Simulation summary

Calculations on neutral nitrogen at an interstitial site in GaFe2Si (P4/mmm) (32-site supercell, all Δμ = 0 relative to the elemental phases) with MACE-MPA-0 (machine-learned potential) yield an energy of formation of 1.28 eV.
Calculations on the (11-20) surface of WTi2VC4 (R3m) (7.5 Å film) with DFT (r2SCAN) yield an electronic density of states near the Fermi level (within about 0.2 eV) of 0.372 states/eV per atom.
Calculations on CaHOF(010) surface (Pmn21) (11.1 Å thin film) with DFT (LDA) yield an electron affinity of 1.86 eV.
With DFT-PBEsol, we obtain for a substitutional arsenic impurity at the niobium site in fergusonite NbLaO4 (1 in every 4 substituted) (remark: doubtful: two programs disagree under PBEsol) a substitution energy E_sub of 4.80 eV.
With r2SCAN+rVV10, we obtain for Zn5Pd6Fe(100) surface (C2/m) (6.5 Å thin film) a specific surface energy of 1.61 J/m2.
With vdW-DF-cx, we obtain for a neutral tellurium vacancy (site 3 of 3) in ordered SnSe0.25Te0.75 (P2/c) (32-site supercell, all Δμ = 0 relative to the elemental phases) (remark: doubtful: it includes the strain energy of another functional's geometry) an energy of formation of 2.26 eV.
With DFT-PBEsol, we obtain for WPt12 (Im-3) a bulk modulus B0 of 265 GPa.
Calculations on Pb2BaS3 (P-3m1) with DFT-PBEsol yield a Hill-averaged shear modulus GH of 28.54 GPa, an aggregate Young's modulus Y (VRH) of 73.04 GPa, an elastic tensor component C11 of 90.25 GPa and an elastic tensor component C12 of 30.10 GPa.
With hybrid DFT (HSE06), we obtain for RuTa2 (Fmmm) (remark: doubtful: the average over energy may be far from the value at the Fermi level itself, and can even change the other way) an electronic density of states near the Fermi level (within about 0.4 eV) of 0.568 states/eV per atom.
With DFT-PBEsol, we obtain for the (110) surface of MnCoPtGa (F-43m) (8.4 Å film) a net spin moment of 1.20 Bohr magnetons per atom.
With hybrid DFT (HSE06), we obtain for Al3As2Sb (Pm) a computed largest gap near EF of 1.544 eV and a computed energy separation between the highest filled and lowest empty states of 1.544 eV.
Calculations on InHf5(10-10) surface (P-62m) (18.8 Å thin film) with MACE-MPA-0 (machine-learned potential) yield a specific surface energy of 1.97 J/m2.
Calculations on a (100) thin film of Cu3Pd (thickness ≈ 7 Å) with hybrid DFT (HSE06) yield a computed Eg of 0.00 eV.
With DFT-PBEsol, we obtain for ThSe (Pm-3m) a formation energy of -1.45 eV per atom.
Calculations on CaRh2P2 (I4/mmm) with BEEF-vdW yield an electronic density of states near the Fermi level (within about 0.4 eV) of 0.534 states/eV per atom.
With r2SCAN+SOC, we obtain for Al3Pd2PtZr3 (P-62m) a formation energy of -0.91 eV per atom.